Calculations on Cs2MgH4 (I4/mmm) with r²SCAN yield a mean energy to give off all its H2 of 1.16 eV per molecule and a mass that it can give off as H2 of 1.37 %.
In the lab, NiSi2 (Fm-3m) shows a work function of 5.03 eV. With r²SCAN, we obtain for the cubic NiSi2(3 3 1) surface (Fm-3m) (spin-unpolarized) a work function of 4.80 eV.
Calculations on SrPd2Ge2 (I4/mmm) with r²SCAN yield a shear modulus of 35 GPa and a Young's modulus of 92 GPa.
Calculations on GeAsSe (C2/m) with HSE yield a calculated band gap of 1.07 eV.
Calculations on the tetragonal Sr3MnTiO7(1 0 0) surface (I4mm) with r²SCAN yield a surface energy of 1.20 J/m².
Calculations on orthorhombic Ca2Ge (Pnma) with G0W0 with the Wannier-Mott model (from r2SCAN) (remark: with the binding by the Wannier-Mott model) yield a calculated optical gap by G0W0 and the Bethe-Salpeter equation of 0.94 eV and an energy of the lowest direct exciton by G0W0 and the Bethe-Salpeter equation of 0.94 eV.
With r²SCAN, we obtain for hexagonal Sr2Sn3O8 (P63mc) a shear modulus of 30 GPa and a Young's modulus of 82 GPa.
With r2SCAN+rVV10, we obtain for In8Bi7Sb (F-43m) a density of 6.94 g/cm³, an energy above competing phases of 2 meV/atom, a cohesive energy of 2.67 eV/atom and a states at Fermi level of 0.02 per eV per atom.
Calculations on the tetragonal BaCr2As2(1 0 3) surface (I4/mmm) with GGA-PBEsol yield a work function of 3.48 eV.
With HSE, we obtain for cubic ordered AlAs0.75P0.25 (P-43m) a calculated least direct gap of 2.01 eV.
In the lab, ZnO (P63mc) shows a shear modulus of 45.6 GPa (polycrystal, 298 K, density 5700 kg/m3, read from graph) and a Young's modulus of 125 GPa (ceramic, approximate, extrapolated to zero porosity, ultrasonic velocity). With r²SCAN, we obtain for wurtzite ZnO a shear modulus of 42 GPa and a Young's modulus of 115 GPa.
With r²SCAN, we obtain for hexagonal AcPd2B (P6222) a magnetic moment of 0.00 μB per atom.